DFT results

Ni₃Pt₅ (P3̄m1, trigonal) by DFT (r2SCAN) -> mean atomic volume 14 Å³ per atom